| formula | case | functional | remark | result |
|---|---|---|---|---|
| thermally activated ALD of CoSi on cobalt/silicon-terminated CoSi(100) from the diazadiene complex [Co(iPr-dad)2], followed by Si2Cl6 and finally H2 | doses: 10 Pa for 2 s then 100 Pa for 10 s then 100 Pa for 10 s, with 5 s purges, iPr-dad: 1,4-diisopropyl-1,4-diazabutadiene | a mean-field microkinetic model on RPBE//rev-vdW-DF2 (worse than guessing on published processes) | this model missed its lab check; growth from the precursor alone may be false; the model has no sink for the precursor's carbon, so any that stays limits growth; some by-products' volatility is assumed; no growth of CoSi; that may be false, as this functional puts deposition too far uphill | net Co GPC at 100 °C 0.00 atoms/nm²; net Si GPC at 100 °C 0.00 atoms/nm²; net Co GPC at 200 °C 0.00 atoms/nm²; net Si GPC at 200 °C 0.00 atoms/nm²; net Co GPC at 300 °C 0.00 atoms/nm²; net Si GPC at 300 °C 0.00 atoms/nm² |
| CoSi2 film grown by thermal ALD from sequential CoCl2 and SiH2I2 exposures, in that order, on Si-terminated CoSi2(111) | doses: 10 Pa for 2 s then 100 Pa for 10 s, with 5 s purges | a mean-field microkinetic model on rev-vdW-DF2 (worse than guessing on published processes) | this model missed its lab check; growth from the precursor alone may be false; some by-products' volatility is assumed; saturation is unsure, as dense layers rebuild the surface; no growth of CoSi2; that may be false, as this functional puts deposition too far uphill; not yet steady; growth may be false, as a reactant would probably just condense | net Co GPC at 100 °C 0.0078 atoms/nm²; net Si GPC at 100 °C 0.00 atoms/nm²; net Co GPC at 200 °C 0.068 atoms/nm²; net Si GPC at 200 °C -0.019 atoms/nm² |